CaAsS₃ (R-3)
functional: rVV10
second-order elastic constant C33: 31.16 GPa
second-order elastic constant C44: 9.77 GPa
maximum zone-centre vibrational frequency of the computational cell: 384.0 cm^-1
Poisson's ratio (Hill): 0.256